Simulation summary

Au3In4 [I-43d, #220]
functional: rMS-RPBEl
remark: doubtful
density of states within about 0.4 eV of the Fermi energy: 0.292 states/eV per atom

MnSnSb2O8 [Cmmm], neutral Sn-on-Sb antisite, 24-atom cell, from the pure elements
functional: hybrid DFT (HSE06)
remark: not the ground state; doubtful: it includes the strain energy of another functional's geometry
formation energy E_f: -0.71 eV